compound, system, functional, remark, result
HfO2 on In3GaZn2O8 (both amorphous), mean line of the regular In atoms inside the amorphous In3GaZn2O8 in a stack, PBEsol on HSE06 geometries, one small model of the interface, SD of the initial-state In 3d CLS over atomic sites 0.20 eV
gas-phase reaction SnCl3(O2CH) → SnHCl3 + CO2, -, transition-state theory on PBE0-D3(BJ), not checked against measurements, log10 k∞ (s⁻¹) at 200 °C -4.7; log10 k∞ (s⁻¹) at 300 °C -1.5; log10 k∞ (s⁻¹) at 400 °C 0.7
halite-type AlN with lutetium replacing 4.17% of the host cations, "cell and ions relaxed to zero stress, single Al46Lu2N48 SQS cell", r²SCAN+rVV10, not checked against measurements, a lattice parameter 4.075 Å
gas-phase reaction GaH2Me → GaH + CH4, -, r²SCAN-D4//PBE0-D3(BJ), not checked against measurements, ΔH‡_298K for a single step 245.3 kJ mol⁻¹
otherwise H-terminated Si(110), "band of the antisymmetric deformation of SiH3 bonded to Si (2 modes per cell) at the reacting site before the step SiH3* → SiH* + H2(g) (at two bonded surface atoms (Si-SiH3 and Si-H)), cell covering 1.3 square nanometres", DFT-PBEsol, "not checked against measurements; rough, from few k-points", "absolute IR intensity A per cell (E ∥ surface, both directions summed) 120 km/mol"
reaction H2* → 2 H* on Ru(0001) precovered with 1.3 cymene per nm², "1.59 nm² cell, cymene: p-cymene", rev-vdW-DF2, this method missed its lab check on clean surfaces' barriers; the clean surface's cell may differ in width; the top lies below the separated reactants or products, "transition-state destabilization relative to the clean surface, both energies referenced to the gas (positive = less stable) 0.03 eV"
gaseous InMe2(OAc), name: (acetato)dimethylindium, ωB97M-V//ωB97X-D3(BJ), not checked against measurements, vertical IE 9.70 eV; IE_ad 8.65 eV; adiabatic electron affinity (rearranged anion) 0.21 eV; vertical detachment energy of the rearranged anion 1.77 eV
amorphous SiO2 with 4.1 OH per 100 Å² of surface, "reaction [C5H8O2]H* + RuO4 → [C5H8O2]ORuO2(OH)* at a full inhibitor layer of pivalic acid (bound by tBuCOOH + OH* → C5H9O2* + H2O; 2.8 per nm²), cell footprint 1.45 nm²", r²SCAN+rVV10, one patch of a glass that a learned potential made; the slab has a lower form, partial charge of the reacting C atom at the transition state from Bader analysis -0.09 e; partial charge of the reacting H atom at the transition state from Bader analysis 0.41 e